Within r²SCAN+U, a random alloy of Pr₀.₇₅Y₀.₂₅VO₃ (Pnma) is found to have a volume of 11.9 Å³ per atom.

A random alloy of Zr2Si0.25Ir0.75 (I4/mcm) was studied in r2SCAN, where its volume equals 20.0 Å³ per atom.

brownmillerite-type Ca₂Al₂O₅ was studied in r2SCAN, where its volume equals 11.3 Å³ per atom.

Within r2SCAN, FePS (P2₁/c) is found to have a volume of 13.0 Å³ per atom.